Within r²SCAN+rVV10, the Ag(001)/V2C(110) interface is found to have an ideal work of separation (W_sep) of 2.60 J/m², a metal–substrate work of adhesion W_a (not exceeding 2σ_metal) of 2.59 J/m², a contact angle of 0 deg and a film–substrate separation of 1.80 angstrom.
Fm-3m Co2MnSn(111) on P63mc CdSe(10-10) was studied in r²SCAN+rVV10 (remark: this method failed a lab check: work of separation), where its separation work equals 2.14 J/m².